Computed values

Q: What does PBEsol give for sulfur-site chlorine in ZnMg3S2Te2 (Cmm2, No. 35) (substituted fraction x = 1/8)?
A: The calculated widest gap near the Fermi level is 1.454 eV and the calculated gap between filled and empty levels is 0.000 eV.

Q: What does PBEsol give for ordered In0.75Ga0.25P (P-43m, No. 215)?
A: The transverse speed of sound in a polycrystal is 2.781 km/s and the elastic Debye temperature is 320.3 K.

Q: What does PBEsol+D3(BJ) give for Bi substituting for Ge (next to 1 Ge and 3 Sn) in SnGeSi (P3m1) (1 in 8) (remark: doubtful)?
A: The density of states within about 0.4 eV of the Fermi level is 0.164 states/eV per atom.

Q: What does MACE-MPA-0 (machine-learned potential) give for a neutral gallium-on-aluminum antisite defect (site 2 of 4) in ordered Al0.8Ga0.2N (R3m, No. 160) (vs. pure elements, 40 atoms/cell)?
A: The formation energy is 1.85 eV.

Task: estimate the PBEsol result for WGeSi(110) surface (I4mm, No. 107) (film thickness 9.2 Å).
Answer: surface energy 2.22 J/m²

Q: What does PBE give for a 2D sheet of WS2?
A: The ionization potential is 5.71 eV.

Task: estimate the PBEsol result for FeB-type HfSi(100) surface (film thickness 6.8 Å).
Answer: mean distance to the nearest neighbour 2.520 Å, distance between the film's outermost nuclei 5.189 Å and shortest distance between two atoms 2.413 Å

Q: What does PBEsol give for Al2AsN (P-4m2, No. 115)?
A: The lattice constant a is 3.510 Å, the lattice constant c is 5.060 Å, the density is 3.806 g/cm³, the mean distance to the nearest neighbour is 2.081 Å and the mean distance from Al to its 2 nearest neighbours is 1.980 Å.

Q: What does MEAM (force field) give for MnCo(110) surface (Pm-3m, No. 221) (film thickness 7.9 Å)?
A: The surface energy is 1.67 J/m².

Q: What does rSCAN give for SnCdAs2(11-20) surface (R-3m, No. 166) (film thickness 4.0 Å) (remark: doubtful: it includes the strain energy of another functional's geometry)?
A: The surface energy is 0.27 J/m².

Task: estimate the LDA result for a neutral vacancy on the titanium sublattice (next to 5 N and 1 O) in Ti2HfN2O (I4mm, No. 107) (supercell of 30 atoms).
Answer: density of states within about 0.4 eV of the Fermi level 0.358 states/eV per atom

Task: estimate the PBEsol result for MoGe2(100) surface (Pnma, No. 62) (film thickness 6.3 Å).
Answer: surface energy 2.01 J/m²

Task: estimate the r2SCAN result for NiSc (P4/mmm) (under +3% of biaxial strain in the (001) plane).
Answer: density of states within about 0.4 eV of the Fermi level 0.681 states/eV per atom

Q: What does r2SCAN give for ScBC(11-20) surface (P6_3/mmc, No. 194) (film thickness 5.8 Å)?
A: The mean distance to the nearest neighbour is 1.890 Å, the distance between the film's outermost nuclei is 4.913 Å and the shortest distance between two atoms is 1.576 Å.

Task: estimate the PW91 result for the (010) surface of SnSiO4 (Cmmm) (6.5 Å film).
Answer: calculated smallest direct gap 1.484 eV

Q: What does PBEsol give for CrAgSeTe(11-20) surface (R3m, No. 160) (film thickness 5.6 Å)?
A: The work function is 4.84 eV.